DFT results

We ran DFT-r2SCAN on ordered Mg0.5Zn0.5In (space group R-3m) (using the AgZnIn2 cell parameters) (remark: doubtful: the k-mesh, or the interpolation on it, may be too coarse) and found that its density of states within about 0.2 eV of the Fermi level is 0.286 states/eV per atom. When Mo3Ir4Co (space group Cmm2) is calculated with WC, the density of states within about 0.2 eV of the Fermi level is 1.041 states/eV per atom. We ran mBEEF on Sc6RuSe2 (space group P-62m) and found that its density of states within about 0.2 eV of the Fermi level is 0.945 states/eV per atom. When Ni2CoPb (space group F-43m) (using the Ni2CoSn cell parameters) is calculated with AM05, the density of states within about 0.2 eV of the Fermi level is 1.150 states/eV per atom, the mean Fermi velocity is 2.162 10⁵ m/s and the largest spin moment on one atom is 0.002 μB. When WAlO4 (space group Cmmm) ((001) plane strained biaxially by -0.75%) is calculated with DFT-r2SCAN, the density of states within about 0.2 eV of the Fermi level is 0.155 states/eV per atom, the energy relative to the unstrained cell is 1.859 meV/atom and the mean in-plane stress, positive in tension is -4.089 GPa. When scandium monoantimonide (space group P6_3/mmc) (starting from the NiAs-type structure) is calculated with MS1, the density of states within about 0.2 eV of the Fermi level is 0.189 states/eV per atom, the mean Fermi velocity is 5.205 10⁵ m/s and the energy relative to the rocksalt structure is -2.62 meV/atom. When Mg6CdAl (space group P4/mmm) (on the lattice of Mg6InAl) is calculated with DFT-PBEsol, the density of states within about 0.2 eV of the Fermi level is 0.403 states/eV per atom. We ran MVS on CrMn2AuN (space group P4/mmm) and found that its density of states within about 0.2 eV of the Fermi level is 0.357 states/eV per atom, its spin polarisation near the Fermi level is 19.31 % and its largest spin moment on one atom is 3.533 μB. We ran rev-vdW-DF2 on TiMo2S2Se4 (space group P3m1) (-2% uniaxial strain along [1-100]) and found that its density of states within about 0.2 eV of the Fermi level is 0.262 states/eV per atom, its energy relative to the unstrained cell is 4.028 meV/atom and its uniaxial stress, positive in tension is -3.111 GPa. We ran optB88-vdW on Pt3AgZn2 (space group P4/mmm) and found that its density of states within about 0.2 eV of the Fermi level is 0.284 states/eV per atom. We ran DFT-HSE06 on TiAl7 (space group Fm-3m) and found that its density of states within about 0.2 eV of the Fermi level is 0.541 states/eV per atom, its elastic constant C11 is 138.0 GPa and its elastic constant C12 is 77.38 GPa. We ran DFT-PBEsol on germanium carbide (space group P-4m2) (remark: doubtful: it relaxed to a cell whose proportions differ from the given one's by over 8%) and found that its density of states within about 0.2 eV of the Fermi level is 0.382 states/eV per atom. We ran DFT-PBEsol on HfPd2NiGe2 (space group P-4m2) and found that its density of states within about 0.2 eV of the Fermi level is 0.630 states/eV per atom. We ran DFT (LDA) on CrRh3 (space group Pm-3m) (uniaxially strained by +3.6% along [111], zero transverse strain) and found that its density of states within about 0.2 eV of the Fermi level is 1.066 states/eV per atom, its mean Fermi velocity is 4.465 10⁵ m/s, its spin polarisation near the Fermi level is 35.38 % and its largest spin moment on one atom is 1.977 μB. When InBiS2 (space group R-3m) ((0001) plane strained biaxially by +0.8%) is calculated with LDA (VWN), the density of states within about 0.2 eV of the Fermi level is 0.148 states/eV per atom. We ran MS0 on Ti7Mo (space group P4/mmm) and found that its density of states within about 0.2 eV of the Fermi level is 1.772 states/eV per atom. We ran DFT (LDA) on CoPt3Ni2Si3 (space group Imm2) (+1% uniaxial strain along [001]) and found that its density of states within about 0.2 eV of the Fermi level is 0.694 states/eV per atom. We ran DFT-r2SCAN on ordered IrGa0.2Al0.8 (space group P4/mmm) and found that its density of states within about 0.2 eV of the Fermi level is 0.310 states/eV per atom, its shear modulus (Hill average) is 105.7 GPa, its Young's modulus (Hill average) is 278.0 GPa, its elastic constant C11 is 350.4 GPa, its elastic constant C12 is 204.2 GPa and its elastic constant C13 is 192.4 GPa. When Mg5Sc3 (space group I4/mmm) is calculated with DFT-HSE06, the density of states within about 0.2 eV of the Fermi level is 0.669 states/eV per atom. When Fe2PdAl2B2 (space group Cmmm) ((001) plane strained biaxially by -2.4%) is calculated with HISS, the density of states within about 0.2 eV of the Fermi level is 0.144 states/eV per atom, the spin polarisation near the Fermi level is 0.81 % and the largest spin moment on one atom is 2.102 μB. We ran OFR2 on NbCu7 (space group Fm-3m) and found that its density of states within about 0.2 eV of the Fermi level is 0.553 states/eV per atom, its spin polarisation near the Fermi level is 34.18 % and its largest spin moment on one atom is 0.919 μB. We ran WC on MgCoIrSn (space group F-43m) and found that its density of states within about 0.2 eV of the Fermi level is 0.509 states/eV per atom, its mean Fermi velocity is 3.520 10⁵ m/s, its spin polarisation near the Fermi level is 35.55 % and its largest spin moment on one atom is 0.287 μB. When rocksalt yttrium monoselenide (space group Fm-3m) (-0.8% uniaxial deformation along [001]) is calculated with DFT-HSE06, the density of states within about 0.2 eV of the Fermi level is 0.444 states/eV per atom, the mean Fermi velocity is 9.436 10⁵ m/s, the energy relative to the unstrained cell is 0.911 meV/atom and the uniaxial stress, positive in tension is -1.638 GPa. We ran HISS on PdNiGe2 (space group P21/m) (-3.6% uniaxial strain along [001], other dimensions held) and found that its density of states within about 0.2 eV of the Fermi level is 0.212 states/eV per atom.